DFT results

Formula, Symmetry, System, Theory, Remark, Result, lab value
ReTiS2Se2, "P-6m2, hexagonal", -, rev-vdW-DF2, -, mass density 6.369 g/cm³; mean nearest-neighbour (NN) spacing 2.479 Å; unit cell dimension a 3.353 Å; c-axis lattice parameter 12.22 Å; average Ti-site bond length (6 nearest neighbors) 2.542 Å, -
orthorhombic W2C, -, -, revTPSS, -, heat of formation -0.1 eV atom⁻¹, W2C (phase not stated): formation enthalpy = -26.359 kJ/mol (298 K)
SnSiO4, "Cmmm, orthorhombic", "(001) biaxial strain, ε = -2%", SevenNet-0 (machine-learned potential), -, energy difference ΔE with respect to the unstrained lattice 10.18 meV per atom; avg. in-plane stress (+ = tension) -8.097 GPa, -
NaAg4Sb2, R-3m, -, SCAN, doubtful: it includes the strain energy of another functional's geometry, heat of formation -0.1 eV atom⁻¹, -
Zn5MgO6, "Cm, monoclinic", "(001) biaxial strain, ε = -0.8%", LDA, -, effective mass of electrons 0.18 mₑ, -
Ba2SrTi3O9, Pm, +1.2% biaxial strain in the (001) plane, r2SCAN+rVV10, -, theoretical energy gap 2.2 eV, -
Al2Ga2GeO8, "C2/m, monoclinic", +1.2% axial strain in the [001] direction, PBE, -, effective mass of electrons 0.31 mₑ, -
Sn3Sr2BaO9, "P4/mmm, tetragonal", "(001) biaxial strain, ε = +3%", r2SCAN, -, theoretical energy gap 1.4 eV, -